Calculated properties

| Formula | Case | Theory | Remark | Result |
|---|---|---|---|---|
| an extra O atom in amorphous W2N | in one cell, at the highest saddle of the easiest endless path, with nearby atoms W 1.94, W 1.97, W 1.99 Å away, without zero-point energy | DFT-r2SCAN | not checked against measurements; a cell of the glass isn't fully settled; for H in metallic glasses such barriers are mostly above the measured ones; a learned potential made the glass | activation energy of permeation (per atom, from triplet O2 gas) -0.49 eV; activation energy of diffusion 2.17 eV |
| an extra O atom in amorphous Ta4N | mean over cells, without zero-point energy | DFT-r2SCAN | not checked against measurements; for H in metallic glasses such barriers are mostly above the measured ones; a learned potential made the glass | activation energy of permeation (per atom, from triplet O2 gas) -2.31 eV |
| an extra O atom in amorphous Ir45Ta55 | in one cell, at the highest saddle of the easiest endless path, with nearby atoms Ta 2.01, Ta 2.04, Ta 2.12, Ir 2.21 Å away, without zero-point energy | DFT-r2SCAN | not checked against measurements; for H in metallic glasses such barriers are mostly above the measured ones; a learned potential made the glass | activation energy of permeation (per atom, from triplet O2 gas) -1.42 eV |
| single O atom inserted into amorphous Ta$_{50}$N$_{32}$O$_{18}$ | in one cell, at the highest saddle of the easiest endless path, with nearby atoms Ta 1.93, Ta 1.97, Ta 2.30, Ta 2.41 Å away, without zero-point energy | RPBE on rescaled r2SCAN geometries | not checked against measurements; the chain of hops may not join up in DFT; exchange with the host's own atoms wasn't searched, and may be easier; for H in metallic glasses such barriers are mostly above the measured ones; a learned potential made the glass | activation energy of permeation (per atom, from triplet O2 gas) -2.10 eV; activation energy of diffusion 1.48 eV |
| single O atom inserted into amorphous Mo$_2$C | in one cell, at the highest saddle of the easiest endless path, with nearby atoms Mo 1.96, Mo 1.99, Mo 2.16, C 2.24, Mo 2.40 Å away, without zero-point energy | DFT-r2SCAN | not checked against measurements; for H in metallic glasses such barriers are mostly above the measured ones; a learned potential made the glass | activation energy of permeation (per atom, from triplet O2 gas) 0.00 eV; activation energy of diffusion 2.42 eV |
| single B atom inserted into amorphous Ta$_2$N | in one cell, at the highest saddle of the easiest endless path, with nearby atoms N 1.55, Ta 2.19, Ta 2.20, Ta 2.31, Ta 2.33, Ta 2.34, Ta 2.77 Å away, without zero-point energy | RPBE on rescaled r2SCAN geometries | not checked against measurements; an unconverged hop may be higher; for H in metallic glasses such barriers are mostly above the measured ones; a learned potential made the glass | activation energy of permeation (per atom, from α-rhombohedral B) 1.53 eV; activation energy of diffusion 2.54 eV |
| single O atom inserted into amorphous Ru$_{50}$Ta$_{50}$ | in one cell, at the highest saddle of the easiest endless path, with nearby atoms Ta 2.01, Ta 2.05, Ru 2.11, Ru 2.29 Å away, without zero-point energy | DFT-r2SCAN | not checked against measurements; for H in metallic glasses such barriers are mostly above the measured ones; a learned potential made the glass | activation energy of permeation (per atom, from triplet O2 gas) -1.47 eV; activation energy of diffusion 1.92 eV |
| single H atom inserted into amorphous W$_2$N | mean over sampled cells, zero-point vibrations neglected | RPBE on rescaled r2SCAN geometries | not checked against measurements; for H in metallic glasses such barriers are mostly above the measured ones; a learned potential made the glass | activation energy of permeation (per atom, from H2 gas) 0.90 eV |
| single H atom inserted into amorphous TaN | mean over sampled cells, zero-point vibrations neglected | PBEsol on rescaled r2SCAN geometries | not checked against measurements; for H in metallic glasses such barriers are mostly above the measured ones; a learned potential made the glass | activation energy of permeation (per atom, from H2 gas) 0.68 eV; activation energy of diffusion 1.12 eV |
| single O atom inserted into amorphous Ta$_{75}$Si$_{25}$ | mean over sampled cells, zero-point vibrations neglected | DFT-r2SCAN | not checked against measurements; for H in metallic glasses such barriers are mostly above the measured ones; a learned potential made the glass | activation energy of permeation (per atom, from triplet O2 gas) -2.03 eV |
| single F atom inserted into amorphous Mo$_2$C | mean over sampled cells, zero-point vibrations neglected | DFT-r2SCAN | not checked against measurements; an unconverged hop may be higher; for H in metallic glasses such barriers are mostly above the measured ones; a learned potential made the glass | activation energy of permeation (per atom, from F2 gas) 0.18 eV |
| an extra H atom in amorphous Pd78Cu6Si16 | in one cell, at the highest saddle of the easiest endless path, with nearby atoms Pd 1.70, Pd 1.74, Pd 1.75 Å away, without zero-point energy | RPBE on rescaled r2SCAN geometries | the same calculation in r2SCAN missed its lab check on diffusion barriers; for H in metallic glasses such barriers are mostly above the measured ones; a learned potential made the glass | activation energy of permeation (per atom, from H2 gas) 0.24 eV |